We ran r2SCAN+D3(BJ) on a neutral I-on-Ca antisite in CaCdI4 [C2/m] (36-atom cell, from the pure elements) and found that its defect formation enthalpy ΔH_f is 7.00 eV. We ran HISS on the (010) surface of LiVTiSe4 [Cm] (6.9 Å film) (remark: doubtful: this k-mesh is coarse for a metal) and found that its ionization energy is 6.57 eV. We ran HISS on Al9Nb2Ti [Fmmm] and found that its density of states within about 0.4 eV of the Fermi energy is 0.220 states/eV per atom. When a neutral vacant Ni site in CuNi3Y2 [P6_3/mmc] (36-atom simulation cell, with respect to the elemental phases) is calculated with vdW-DF2 (remark: doubtful: it includes the strain energy of another functional's geometry), the defect formation enthalpy ΔH_f is 1.65 eV.